{"compound": "ScVO4 (scandium vanadium oxide)", "space_group": "#63", "method": "PBEsol+DMFT", "largest local d moment surviving at long times in the paramagnet [Bohr magnetons]": 0.032, "maximum instantaneous local moment of a d shell [Bohr magnetons]": 1.472}
{"compound": "CrZnP2O7", "space_group": "#1", "method": "PBEsol+DMFT", "largest local d moment surviving at long times in the paramagnet [Bohr magnetons]": 3.914, "maximum instantaneous local moment of a d shell [Bohr magnetons]": 3.957}
{"compound": "B2 AlRh", "system": "-2% biaxial strain in the (111) plane", "method": "PBEsol+DMFT", "largest local d moment surviving at long times in the paramagnet [Bohr magnetons]": 0.038, "maximum instantaneous local moment of a d shell [Bohr magnetons]": 1.113, "quasiparticle mass enhancement factor m*/m_b": 1.065}
{"compound": "NiGaLa2B2N2", "space_group": "#115", "method": "PBEsol+DMFT", "largest local d moment surviving at long times in the paramagnet [Bohr magnetons]": 0.074, "maximum instantaneous local moment of a d shell [Bohr magnetons]": 1.030, "quasiparticle mass enhancement factor m*/m_b": 1.111}